Simulation summary

(20-1) monoclinic Ba2Pd(AsO4)2 surface (space group C2/m), Ba-terminated, with O beneath by r2SCAN -> offset of occupied surface levels above the VB edge 0.19 eV, half the trace of the surface stress tensor (tensile positive) -0.4 N/m
(110) orthorhombic Ag2CdGeS4 surface (space group Pna21), CdGeS2-terminated, with AgCdS beneath by r2SCAN -> offset of occupied surface levels above the VB edge 0.31 eV, half the trace of the surface stress tensor (tensile positive) 0.3 N/m
(010) orthorhombic K2Nd(NO3)5·2H2O surface (space group Fdd2), terminated by H (out of KOH), with H, O, KO (out of KOH), N, 2 O, O, O, O, O, N, NdNO, N, O, O, O, O, 2 O, N, KOH, H, O, O, H, KOH and N beneath by r2SCAN (remark: 4f levels left out) -> offset of occupied surface levels above the VB edge 0.17 eV, half the trace of the surface stress tensor (tensile positive) 0.0 N/m
monoclinic SrVO2(PO4) (space group P21/c), (100) face, O-terminated, with O and VP beneath by r2SCAN -> offset of occupied surface levels above the VB edge 0.50 eV, half the trace of the surface stress tensor (tensile positive) 0.7 N/m
(001) monoclinic KErW2O8 surface (space group C2/c), O-terminated, with O, O and O beneath by r2SCAN (remark: 4f levels left out) -> offset of occupied surface levels above the VB edge 0.45 eV, half the trace of the surface stress tensor (tensile positive) 1.5 N/m
(01-11) trigonal Er2O2Se surface (space group P-3m1), O-terminated, with Er beneath by r2SCAN (remark: 4f levels left out) -> offset of occupied surface levels above the VB edge 0.20 eV, half the trace of the surface stress tensor (tensile positive) 1.7 N/m
(10-11) high-temperature Ba3Y(BO3)3 surface, terminated by half a plane of YO2, with 2 O beneath by r2SCAN -> offset of occupied surface levels above the VB edge 0.91 eV, E_CBM − E_SS (lowest unoccupied surface state) 1.17 eV, half the trace of the surface stress tensor (tensile positive) 0.1 N/m
(210) triclinic Y3NbO7 surface (space group P-1), terminated by 2 O, with O, O, 2 O and O beneath by r2SCAN -> offset of occupied surface levels above the VB edge 0.43 eV, half the trace of the surface stress tensor (tensile positive) 3.4 N/m
(110) monoclinic TiSi2O6 surface (space group C2/c), O-terminated, with TiO beneath by r2SCAN -> offset of occupied surface levels above the VB edge 0.21 eV, half the trace of the surface stress tensor (tensile positive) 2.3 N/m
(110) monoclinic K3BP2 surface (space group C2/c), P-terminated, with K beneath by r2SCAN+rVV10 -> offset of occupied surface levels above the VB edge 0.12 eV, half the trace of the surface stress tensor (tensile positive) -0.1 N/m
(010) orthorhombic Sc2Mo3O12 surface, terminated by 4 O, with Mo and 2 Mo beneath by r2SCAN -> offset of occupied surface levels above the VB edge 1.81 eV, half the trace of the surface stress tensor (tensile positive) 0.1 N/m
(021) orthorhombic C12H12HoNaO12 surface (space group C2221), terminated by HO (out of CHO2), with O, half a plane of O, CO (out of CHO2) and C2H2 beneath by r2SCAN+rVV10 (remark: 4f levels left out) -> offset of occupied surface levels above the VB edge 1.55 eV, half the trace of the surface stress tensor (tensile positive) 0.0 N/m
(10-14) rhombohedral ScIn(BO3)2 surface (space group R-3), terminated by half a plane of O, with half a plane of O and ScInB2O2 beneath by r2SCAN -> offset of occupied surface levels above the VB edge 0.54 eV, E_CBM − E_SS (lowest unoccupied surface state) 0.40 eV, half the trace of the surface stress tensor (tensile positive) 1.6 N/m
(011) triclinic Fe2GeO5 surface (space group P-1), O-terminated, with O and Fe beneath by r2SCAN+U -> offset of occupied surface levels above the VB edge 0.65 eV, E_CBM − E_SS (lowest unoccupied surface state) 0.11 eV, half the trace of the surface stress tensor (tensile positive) -0.1 N/m
(100) monoclinic Ca2P2Se6 surface (space group P21/c), Se-terminated, with Se and Ca beneath by r2SCAN -> offset of occupied surface levels above the VB edge 0.11 eV, half the trace of the surface stress tensor (tensile positive) 0.0 N/m
Be2(BO3)F (space group R-3c), (0001) surface, ending in half a plane of F over Be by r2SCAN -> offset of occupied surface levels above the VB edge 1.22 eV, half the trace of the surface stress tensor (tensile positive) -0.4 N/m
CoBr2 (space group P-3m1), (10-11) surface, ending in half a plane of Co over Br by r2SCAN+U+rVV10 -> offset of occupied surface levels above the VB edge 0.41 eV, half the trace of the surface stress tensor (tensile positive) -0.9 N/m
(011) triclinic Ba3Ge2B6O16 surface (space group P-1), O-terminated, with O and B beneath by r2SCAN -> offset of occupied surface levels above the VB edge 0.24 eV, half the trace of the surface stress tensor (tensile positive) 0.5 N/m
(10-1) monoclinic Ga(SO4)F surface (space group C2/c), O-terminated, with GaSO2F beneath by r2SCAN -> offset of occupied surface levels above the VB edge 0.49 eV, E_CBM − E_SS (lowest unoccupied surface state) 0.18 eV, half the trace of the surface stress tensor (tensile positive) 0.9 N/m
(201) tetragonal Ba2CuSi2O7 surface (space group P-421m), terminated by O (out of SiO), with half a plane of O, half a plane of O, SiO, Si (out of SiO) and 2 Ba beneath by r2SCAN -> offset of occupied surface levels above the VB edge 0.65 eV, E_CBM − E_SS (lowest unoccupied surface state) 0.41 eV, half the trace of the surface stress tensor (tensile positive) 0.9 N/m
(010) monoclinic Li2Ti6O13 surface (space group C2/m), Li2Ti6O13-terminated, with Li2Ti6O13 beneath by r2SCAN -> offset of occupied surface levels above the VB edge 0.36 eV, half the trace of the surface stress tensor (tensile positive) 2.0 N/m
YCd4O(BO3)3 (space group Cm), (010) surface, ending in O over B by r2SCAN -> offset of occupied surface levels above the VB edge 0.90 eV, half the trace of the surface stress tensor (tensile positive) -0.5 N/m
Ba3P4 (space group Fdd2), (010) surface, ending in BaP over BaP2 by r2SCAN+rVV10 -> offset of occupied surface levels above the VB edge 0.15 eV, half the trace of the surface stress tensor (tensile positive) 1.1 N/m
(100) tetragonal Ca2TiO4 surface (space group I4/mmm), Ca2TiO4-terminated, with Ca2TiO4 beneath by r2SCAN -> offset of occupied surface levels above the VB edge 0.19 eV, half the trace of the surface stress tensor (tensile positive) 1.4 N/m